Computed values

formula & case & functional & remark & ΔE_ads relative to the clean surface (positive = weaker adsorption) [eV] \\
\hline
atomic H adsorbed on Mo(110) precovered with 1.7 C6H6 per nm² & 1.75 nm² cell & RPBE//rev-vdW-DF2 & the same calculation in rev-vdW-DF2 missed its lab check on clean surfaces; the clean surface's cell may differ in width & 0.08 \\
atomic O adsorbed on Ru(0001) precovered with 1.9 acac per nm² & 1.59 nm² cell, acac: acetylacetonate & RPBE//rev-vdW-DF2 & the same calculation in rev-vdW-DF2 missed its lab check on clean surfaces; the clean surface's cell may differ in width & 0.28 \\